Within HSE, a Cl atom occupying an O lattice site (Cl_O) in rhombohedral In₆TeO₁₂ [No. 148] (Wyckoff site 18f, x = 0.02, y = 0.22, z = 0.4) is found to have an E(+1/0) - E_VBM of 2.86 eV and an E_CBM - E(+1/0) of 0.01 eV. Within r²SCAN, the (011) surface plane of orthorhombic GaIrS [No. 31] (top layer half a plane of Ga, then S, from the bulk band edges) is found to have an ionization potential (IP) of 4.94 eV. Within r2SCAN+rVV10 with HSE06 band edges, a substitutional O impurity (O_P) in black elemental phosphorus is found to have an E(0/-1) - E_VBM of 0.02 eV and an E_CBM - E(0/-1) of 0.38 eV. The (112̄2) surface plane of trigonal LaInTeO₆ [No. 149] (top layer O, then O) was studied in r²SCAN, where its E − E_VBM of occupied surface states equals 0.66 eV, its bulk CBM minus lowest unoccupied surface-state energy equals 0.21 eV and its mean in-plane tensile surface stress equals 0.9 N/m. Within HSE, the (100) surface plane of monoclinic La₂Si₃O₉ [No. 12] (top layer O, then LaO, from the bulk band edges) is found to have an ionization potential (IP) of 7.11 eV. Within HSE, the C-In pair (C_Ge–In_Ge) in germanium is found to have a binding energy E_b (Fermi energy at the valence band edge, energy released on pairing) of 0.61 eV, a binding energy E_b (Fermi energy at mid-gap, energy released on pairing) of 0.61 eV, a binding energy E_b (Fermi energy at the conduction band edge, energy released on pairing) of 0.61 eV and a binding energy E_b (neutral pair from neutral constituents, energy released on pairing) of 0.61 eV. Within r2SCAN+rVV10 with HSE06 band edges, monoclinic Tc₃Se₄I [No. 14] is found to have a Fermi-level limit for hole doping measured upward from the top of the valence band of -0.57 eV and an E_C − E_F at the n-type dopability limit of -1.07 eV. A random mixed crystal of Nb₃Te₀.₅Ga₀.₅ [No. 223] was studied in r²SCAN, where its mean nearest-neighbour Nb–Te distance equals 2.94 Å and its mean nearest-neighbour Nb–Ga distance equals 2.89 Å. An O atom occupying a N lattice site (O_N) in α-phosphorus(V) nitride [No. 15] (Wyckoff site 8f, x = 0.13, y = 0.36, z = 0.19) was studied in r2SCAN with HSE06 band edges, where its 300 K emission peak width (FWHM) for capture of a VBM hole by the -1 charge state equals 0.81 eV. Al on Ti's site in α-TiNBr [Pmmn] (in equilibrium with the phases into which the crystal would decompose) was studied in r2SCAN+rVV10 with HSE06 band edges, where its energy of defect formation with the Fermi level at the gap centre equals 1.58 eV. Within r²SCAN, the B-S pair (B_C–S_C) in 4H-carborundum is found to have an E(d = 4.35 Å) − E(nearest pair) for q = +1 (lowest found) of 0.30 eV and an E(d = 4.36 Å) − E(nearest pair) for q = +1 (lowest found) of 0.28 eV. Within r²SCAN, Mn at infinite dilution in monoclinic CaGa₄ [No. 12] (remark: it replaces Ga) is found to have a solution energy E_sol at solute saturation of 0.17 eV, a volume change of -2.4 Å³ per solute atom and a solute magnetic moment of 3.8 Bohr magnetons. As on P's site in Cu4SnP10 [R3m] (site 9b at 0.17 0.83 0.33, in the growth that favours it most) was studied in r2SCAN with HSE06 band edges, where its defect formation energy ΔH_D,q (q = 0, E_F = E_V) equals 0.05 eV. The Si-vacancy pair (Si_Ga–Va_In) in monoclinic indium gallium zinc oxide [No. 10] (ordered arrangement of the alloy atoms) was studied in HSE (remark: Si_Ga–v_In(+1) can rearrange into a lower defect; the host may rearrange around Si_Ga–v_In(+1); Si_Ga–v_In can rearrange into a lower defect; the host may rearrange around v_In(0)), where its binding energy E_b ((Si_Ga–Va_In)⁺¹ from Si_Ga⁺¹ + Va_In⁰, energy released on pairing) equals 0.34 eV. Within HSE, the (010) surface plane of orthorhombic silicon ditelluride [No. 72] (top layer Te, then Si, from the bulk band edges) is found to have an electron affinity (EA) of 4.68 eV. The (100) surface plane of orthorhombic Cu₂GaF₆ [No. 58] (top layer 2 F, then F) was studied in r²SCAN, where its E_surf equals 0.27 J/m2. F on Se's site in W7MoSe16 [P-6m2] (site 6n at 0.5 0.5 0.37, in the growth that favours it most) was studied in r2SCAN+rVV10 with HSE06 band edges, where its energy of defect formation with the Fermi level at the gap centre equals 1.75 eV. The (0001) surface plane of rhombohedral PbSb₂Te₄ [No. 166] (top layer Te, then Sb, from the bulk band edges) was studied in HSE, where its electron affinity (EA) equals 4.27 eV. A Bi self-interstitial (Biᵢ) in α-dibismuth tritelluride (in the growth limit that most favours this defect) was studied in r2SCAN+rVV10 with HSE06 band edges (remark: further charges may be stable), where its energy of defect formation with the Fermi level at the gap centre equals 1.09 eV. Within HSE, the (100) surface plane of keatite (silicon(IV) oxide) (top layer O, then Si and O, from the bulk band edges) is found to have an electron affinity (EA) of 2.07 eV. When SiO2 (amorphous) is measured, the electron affinity is 0.9 eV (300 K, approximate). Within HSE, the (102) surface plane of tetragonal BaPr₂MnS₅ [No. 140] (top layer Pr, then S, from the bulk band edges) (remark: 4f levels left out) is found to have an electron affinity (EA) of 3.29 eV. A N atom occupying a S lattice site (N_S) in orthorhombic CsSmSiS₄ [No. 19] (Wyckoff position 4a (0.11, 0.25, 0.85)) was studied in r2SCAN+rVV10 with HSE06 band edges, where its number of unpaired electrons (q = +1) equals 0.00, its number of unpaired electrons (q = 0) equals 1 and its number of unpaired electrons (q = -1) equals 0.00. Within r2SCAN with HSE06 band edges, a Cl atom occupying an O lattice site (Cl_O) in monoclinic Al₄TiO₈ [No. 12] (Wyckoff 4i, at 0.44 0 0.08 in direct coordinates) (remark: further charges may be stable) is found to have a 300 K emission peak width (FWHM) for capture of a VBM hole by the 0 charge state of 0.67 eV. Within r²SCAN, the (101) surface of Sc4In2O [I4/mmm] (ending in half a plane of ScO over Sc) is found to have an electron work function of 3.02 eV.